{"compound": "SiBrCl2", "space_group": "C2/m", "method": "phonons at Γ and the response to a field (r2SCAN+rVV10)", "static permittivity, as AMSET was given it": 3.3, "polar phonon's effective energy [meV]": 42}
{"compound": "alpha-Al2O3", "method": "DFT-r2SCAN", "calculated Kane energy of the transition across the least direct gap [eV]": 4.59}
{"compound": "Re4As6Se3", "space_group": "R3m", "method": "DFT-r2SCAN", "shear modulus [GPa]": 71, "Young's modulus [GPa]": 175}
{"compound": "ordered TiSn0.5Si1.5", "space_group": "Pmmn", "method": "the bands' velocities (r2SCAN, with PBEsol's spin-orbit correction)", "plasma energy in r2SCAN, with any correction for spin-orbit coupling [eV]": 2.52}
{"compound": "Li4ScPd3", "space_group": "P4mm", "method": "DFT-r2SCAN", "shear modulus [GPa]": 15, "Young's modulus [GPa]": 40}
{"compound": "Tc3P", "space_group": "I-42m", "method": "DFT-r2SCAN", "shear modulus [GPa]": 99, "Young's modulus [GPa]": 265}
{"compound": "stannite-type Cu2ZnSiTe4", "system": "temperature: 300, grain: 1, mass of: Te, mass: 31.0", "method": "Boltzmann equation in r2SCAN, with Te's mass set to 31", "mean lattice thermal conductivity in grains of 1 nm at 300 K by the Boltzmann equation in r2SCAN, with one element's mass changed [W/(m K)]": 0.35}
{"compound": "Ca3MoN4", "space_group": "Pmn21", "method": "DFT-r2SCAN", "lattice thermal conductivity along a at 300 K by the Boltzmann equation in r2SCAN [W/(m K)]": 10.19, "lattice thermal conductivity along b at 300 K by the Boltzmann equation in r2SCAN [W/(m K)]": 7.40, "lattice thermal conductivity along c at 300 K by the Boltzmann equation in r2SCAN [W/(m K)]": 14.14, "free path beyond which half of the heat is carried at 300 K by the Boltzmann equation in r2SCAN [nm]": 50.8, "mean lattice thermal conductivity with one isotope of each element at 300 K by the Boltzmann equation in r2SCAN [W/(m K)]": 10.74, "share of the heat-carrying phonons' scattering that is by four-phonon collisions at 300 K by the Boltzmann equation in r2SCAN [%]": 4.2}
{"compound": "stannite Cu2CdSiTe4 (001)", "method": "r2SCAN+rVV10", "surface energy [J/m²]": 0.45}
{"compound": "Ra4Bi2O", "space_group": "I4mm", "method": "DFT-HSE06", "calculated band gap [eV]": 0.92}
{"compound": "Tb (10-11)", "space_group": "P63/mmc", "method": "r2SCAN+rVV10", "surface energy [J/m²]": 1.26}
{"compound": "Cd5SeS4", "space_group": "I-4", "system": "temperature: 600, bands: hse06, carriers: holes, doping: 19", "method": "AMSET without the carriers' screening of phonons (r2SCAN's bands fitted to HSE06's, with spin-orbit coupling)", "mobility of holes at 600 K by AMSET [cm²/(V s)]": 8, "mobility of holes at 600 K by AMSET along the second-best axis [cm²/(V s)]": 8, "share of polar phonons in the pure crystal's scattering of holes at 600 K [%]": 92, "rate at which polar phonons scatter holes in the pure crystal at 600 K [per ps]": 207.1, "mobility with 10¹⁹ holes per cm³ at 600 K by AMSET [cm²/(V s)]": 7, "conductivity with 10¹⁹ holes per cm³ at 600 K by AMSET [S/cm]": 11}
{"compound": "Li3Zn2F7 (100)", "space_group": "Cmc21", "method": "DFT-r2SCAN", "ionization potential [eV]": 7.67}
{"compound": "Sc6CN2", "space_group": "C2/m", "method": "r2SCAN, from the optical spectrum", "plasma energy of the free electrons [eV]": 2.86}
{"compound": "Mg2Mn3AlS8", "space_group": "C2/m", "method": "DFT-r2SCAN", "density [g/cm³]": 3.07, "energy above competing phases [meV/atom]": 53, "cohesive energy [eV/atom]": 4.03, "states at Fermi level [per eV per atom]": 0.20}
{"compound": "SiS2 (110)", "space_group": "Fd-3m", "method": "DFT-r2SCAN", "ionization potential [eV]": 6.28}